Simulation summary

Q: What does r2SCAN give for orthorhombic Mg2Cd2ZnSe5 (Imm2)?
A: The crystallographic density Dx is 4.594 g/cm^3, the mean NN distance is 2.559 Å, the unit cell dimension a is 4.210 Å, the lattice constant b is 4.214 Å, the c lattice constant is 29.90 Å and the average of the 4 shortest interatomic distances from the Se site is 2.584 Å.

Q: What does PBEsol give for SiCO4 (P1)?
A: The crystallographic density Dx is 2.427 g/cm^3, the mean NN distance is 1.442 Å, the unit cell dimension a is 4.415 Å, the lattice constant b is 6.114 Å, the c lattice constant is 6.174 Å and the mean interatomic distance between silicon and its 4 nearest neighbouring atoms is 1.637 Å.

Task: estimate the r2SCAN result for tetragonal ScAlGa (I4/mmm).
Answer: crystallographic density Dx 4.307 g/cm^3, mean NN distance 2.764 Å, unit cell dimension a 3.956 Å, c lattice constant 13.96 Å and average of the 9 shortest interatomic distances from the Ga site 2.785 Å

Q: What does HSE06 give for tetragonal Tl2WO4 (I-42m)?
A: The crystallographic density Dx is 5.572 g/cm^3, the mean NN distance is 2.061 Å, the unit cell dimension a is 6.531 Å and the average of the 4 shortest interatomic distances from the Tl site is 2.773 Å.
Experimentally, Tl2WO4 (hexagonal) has a density of 7.854 g/cm³.

Q: What does r2SCAN give for orthorhombic Fr3CsCuBr3 (Amm2)?
A: The crystallographic density Dx is 4.456 g/cm^3, the mean NN distance is 3.687 Å, the unit cell dimension a is 5.255 Å, the lattice constant b is 14.84 Å, the c lattice constant is 10.56 Å and the mean interatomic distance between francium and its 6 nearest neighbouring atoms is 3.727 Å.

Q: What does HSE06 give for Pt2AgS3 (P-3m1)?
A: The crystallographic density Dx is 8.636 g/cm^3, the mean NN distance is 2.419 Å, the unit cell dimension a is 7.059 Å, the c lattice constant is 5.295 Å and the mean interatomic distance between platinum and its 4 nearest neighbouring atoms is 2.343 Å.

Task: estimate the HSE06 result for rhombohedral CsOsF6 (R-3m).
Answer: crystallographic density Dx 4.575 g/cm^3, mean NN distance 2.045 Å, unit cell dimension a 8.153 Å, c lattice constant 8.268 Å and average of the 6 shortest interatomic distances from the Os site 1.880 Å

Q: What does r2SCAN+D3(BJ) give for V4Se5S3 (Cm)?
A: The crystallographic density Dx is 4.890 g/cm^3, the mean NN distance is 2.380 Å, the unit cell dimension a is 11.54 Å, the lattice constant b is 6.680 Å, the c lattice constant is 7.288 Å and the β angle of the conventional unit cell is 122.9 degrees.

Q: What does HSE06 give for tetragonal InAl4P5 (I-4)?
A: The crystallographic density Dx is 2.928 g/cm^3, the mean NN distance is 2.387 Å, the unit cell dimension a is 8.778 Å, the c lattice constant is 5.558 Å and the average of the 4 shortest interatomic distances from the P site is 2.407 Å.

Q: What does r2SCAN give for rhombohedral MgHg3S2Se2 (R3m)?
A: The crystallographic density Dx is 6.543 g/cm^3, the mean NN distance is 2.578 Å, the unit cell dimension a is 4.236 Å, the c lattice constant is 41.56 Å and the average of the 4 shortest interatomic distances from the Hg site is 2.618 Å.

Q: What does r2SCAN give for monoclinic YInSe2S (Cc)?
A: The crystallographic density Dx is 4.944 g/cm^3, the mean NN distance is 2.627 Å, the unit cell dimension a is 12.26 Å, the lattice constant b is 6.906 Å, the c lattice constant is 7.352 Å and the β angle of the conventional unit cell is 121.8 degrees.

Task: estimate the r2SCAN result for monoclinic Al5NAsP2Sb (Cm).
Answer: crystallographic density Dx 3.407 g/cm^3, mean NN distance 2.233 Å, unit cell dimension a 20.08 Å, lattice constant b 3.824 Å, c lattice constant 5.362 Å and β angle of the conventional unit cell 105.3 degrees

Q: What does r2SCAN give for trigonal Mg6Ir2Cu (P-3m1)?
A: The crystallographic density Dx is 6.663 g/cm^3, the mean NN distance is 2.638 Å, the unit cell dimension a is 4.512 Å, the c lattice constant is 8.396 Å and the average of the 8 shortest interatomic distances from the Cu site is 2.665 Å.

Q: What does r2SCAN give for trigonal AlGa3P4 (P3m1)?
A: The crystallographic density Dx is 3.674 g/cm^3, the mean NN distance is 2.361 Å, the unit cell dimension a is 3.848 Å, the c lattice constant is 12.69 Å and the average of the 4 shortest interatomic distances from the Al site is 2.365 Å.

Task: estimate the PBEsol result for orthorhombic Pb2SnSe3 (Pmmn).
Answer: crystallographic density Dx 7.728 g/cm^3, mean NN distance 2.993 Å, unit cell dimension a 4.263 Å, lattice constant b 12.81 Å, c lattice constant 6.059 Å and average of the 6 shortest interatomic distances from the Se site 3.022 Å

Q: What does r2SCAN give for hexagonal Ti6InSn (P-6m2)?
A: The crystallographic density Dx is 6.040 g/cm^3, the mean NN distance is 2.921 Å, the unit cell dimension a is 5.892 Å, the c lattice constant is 4.761 Å and the average of the 12 shortest interatomic distances from the Sn site is 2.939 Å.

Q: What does r2SCAN give for cubic TiNi4Au (F-43m)?
A: The crystallographic density Dx is 10.86 g/cm^3, the mean NN distance is 2.484 Å, the unit cell dimension a is 6.644 Å and the average of the 16 shortest interatomic distances from the Ti site is 2.785 Å.

Task: estimate the r2SCAN result for hcp Ir (P63/mmc).
Answer: crystallographic density Dx 22.23 g/cm^3, mean NN distance 2.721 Å, unit cell dimension a 2.736 Å, c lattice constant 4.430 Å and minimum distance from Ir to any other atom 2.721 Å
Experimentally, Ir (fcc, Fm-3m) has a density of 22.65 g/cm³ (0 K).

Q: What does r2SCAN give for hexagonal In3VNi2Se6 (P-62m)?
A: The crystallographic density Dx is 6.191 g/cm^3, the mean NN distance is 2.571 Å, the unit cell dimension a is 5.873 Å, the c lattice constant is 8.858 Å, the mean interatomic distance between vanadium and its 6 nearest neighbouring atoms is 2.437 Å and the mean interatomic distance between nickel and its 6 nearest neighbouring atoms is 2.452 Å.

Task: estimate the r2SCAN result for Mg3Y3AuSi2 (P-62m).
Answer: crystallographic density Dx 5.048 g/cm^3, mean NN distance 2.867 Å, unit cell dimension a 7.234 Å, c lattice constant 4.303 Å and average of the 9 shortest interatomic distances from the Au site 2.867 Å

Task: estimate the r2SCAN result for monoclinic Hg3SSeTe (Cm).
Answer: crystallographic density Dx 7.710 g/cm^3, mean NN distance 2.634 Å, unit cell dimension a 14.61 Å, lattice constant b 4.409 Å, c lattice constant 6.202 Å and β angle of the conventional unit cell 115.0 degrees

Task: estimate the HSE06 result for Pb3Ga2O6 (I4/mmm).
Answer: crystallographic density Dx 9.190 g/cm^3, mean NN distance 2.097 Å, unit cell dimension a 3.855 Å, c lattice constant 20.84 Å and d_avg (Pb site to first-shell neighbours) 2.710 Å

Task: estimate the HSE06 result for Rb2KCl3 (P-3m1).
Answer: crystallographic density Dx 2.488 g/cm^3, mean NN distance 3.261 Å, unit cell dimension a 4.632 Å, c lattice constant 11.36 Å and average of the 6 shortest interatomic distances from the Cl site 3.278 Å

Task: estimate the rVV10 result for orthorhombic LuSBr (Pmmn).
Answer: crystallographic density Dx 5.682 g/cm^3, mean NN distance 2.713 Å, unit cell dimension a 3.976 Å, lattice constant b 5.309 Å, c lattice constant 7.944 Å and average of the 6 shortest interatomic distances from the Lu site 2.722 Å
Experimentally, it has a density of 5.67 g/cm³ (FeOCl type, X-ray density).

Task: estimate the r2SCAN result for monoclinic Cs3K3Br2ClI3 (Cm).
Answer: crystallographic density Dx 3.318 g/cm^3, mean NN distance 3.429 Å, unit cell dimension a 8.688 Å, lattice constant b 15.04 Å, c lattice constant 8.849 Å and β angle of the conventional unit cell 109.1 degrees

Task: estimate the r2SCAN result for tetragonal GaAlP2 (P-4m2).
Answer: crystallographic density Dx 3.233 g/cm^3, mean NN distance 2.365 Å, unit cell dimension a 3.864 Å, c lattice constant 5.457 Å and minimum distance from Ga to any other atom 2.367 Å

Task: estimate the PBEsol result for monoclinic Ir4SbAs3Te4 (Cm).
Answer: crystallographic density Dx 10.74 g/cm^3, mean NN distance 2.535 Å, unit cell dimension a 10.17 Å, lattice constant b 7.924 Å, c lattice constant 7.993 Å and β angle of the conventional unit cell 128.7 degrees

Q: What does r2SCAN give for cubic MgGeF6 (Fm-3m)?
A: The crystallographic density Dx is 3.277 g/cm^3, the mean NN distance is 1.815 Å, the unit cell dimension a is 7.533 Å and the average of the 6 shortest interatomic distances from the Ge site is 1.793 Å.

Q: What does r2SCAN give for V2ZnCu (P4mm)?
A: The crystallographic density Dx is 7.319 g/cm^3, the mean NN distance is 2.502 Å, the unit cell dimension a is 3.055 Å, the c lattice constant is 5.612 Å and the average of the 14 shortest interatomic distances from the Zn site is 2.757 Å.

Q: What does r2SCAN give for MgScIrPb (F-43m)?
A: The crystallographic density Dx is 10.49 g/cm^3, the mean NN distance is 2.888 Å, the unit cell dimension a is 6.670 Å and the average of the 8 shortest interatomic distances from the Pb site is 2.888 Å.

Task: estimate the r2SCAN result for Ta5NbAs2P4 (P1).
Answer: crystallographic density Dx 10.79 g/cm^3, mean NN distance 2.542 Å, unit cell dimension a 4.763 Å, lattice constant b 6.226 Å, c lattice constant 7.524 Å and mean interatomic distance between niobium and its 6 nearest neighbouring atoms 2.568 Å

Q: What does r2SCAN give for Pt2Pd2CoNi3 (C2/m)?
A: The crystallographic density Dx is 13.26 g/cm^3, the mean NN distance is 2.613 Å, the unit cell dimension a is 8.922 Å, the lattice constant b is 5.447 Å, the c lattice constant is 5.450 Å and the β angle of the conventional unit cell is 127.6 degrees.